When BaSn on amorphous Al2O3 is calculated with r2SCAN with HSE06 band edges (remark: a learned potential made the glass; doubtful), the barrier height ΦBp is 5.07 eV.
When a Pt3Be/a-SiO2 stack is calculated with r2SCAN with HSE06 band edges (remark: a learned potential made the glass; doubtful), the barrier height ΦBp is 4.24 eV.
When a-P0.6Al0.4O2.1/GaN is calculated with r2SCAN with hybrid band edges (remark: a learned potential made the glass), the valence band discontinuity (barrier for holes) is 2.37 eV.
When amorphous Ta2Zr2O9 on 4H-SiC is calculated with r2SCAN with hybrid band edges (remark: a learned potential made the glass), the valence band discontinuity (barrier for holes) is 2.09 eV.
When amorphous Nb0.7Si0.3O2.35 on 4H-SiC is calculated with r2SCAN with hybrid band edges (remark: a learned potential made the glass), the valence band discontinuity (barrier for holes) is 2.58 eV.
When a film of NiSi(001) on Ge4As2Te7(0001) is calculated with r2SCAN+rVV10 with HSE06 band edges (remark: this method failed a lab check: a barrier's change between two metals on one substrate), the barrier height ΦBp is 0.0533 eV.
When Hf3Bi on amorphous Al2O3 is calculated with r2SCAN with HSE06 band edges (remark: a learned potential made the glass; doubtful), the barrier height ΦBp is 4.58 eV.
We ran r2SCAN with HSE06 band edges on a MgPd/a-SiO2 stack (remark: a learned potential made the glass; doubtful) and found that its barrier height ΦBp is 5.73 eV.
We ran r2SCAN with hybrid band edges on a-Ge0.7Si0.3O2/GaN (remark: a learned potential made the glass) and found that its valence band discontinuity (barrier for holes) is 2.67 eV.
When Cr3Ru on amorphous ZrO2 is calculated with r2SCAN with HSE06 band edges (remark: a learned potential made the glass; doubtful), the barrier height ΦBp is 3.70 eV.
When amorphous Ta2O5 on GaN is calculated with r2SCAN with hybrid band edges (remark: a learned potential made the glass), the valence band discontinuity (barrier for holes) is 1.17 eV.
We ran r2SCAN with HSE06 band edges on an InW/a-HfSiO4 stack (remark: a learned potential made the glass; doubtful) and found that its barrier height ΦBp is 4.49 eV.
When a MoW/a-ZrO2 stack is calculated with r2SCAN with HSE06 band edges (remark: a learned potential made the glass; doubtful), the barrier height ΦBp is 3.96 eV.
When a-Hf0.8In0.2O1.9/GaN is calculated with r2SCAN with hybrid band edges (remark: a learned potential made the glass), the valence band discontinuity (barrier for holes) is 1.19 eV.
When amorphous Al0.5Y0.5O1.09N0.27 on GaN is calculated with r2SCAN with hybrid band edges (remark: a learned potential made the glass), the valence band discontinuity (barrier for holes) is 0.170 eV.
We ran r2SCAN with hybrid band edges on a-Mg2Y2O5/4H-SiC (remark: a learned potential made the glass) and found that its valence band discontinuity (barrier for holes) is 2.53 eV.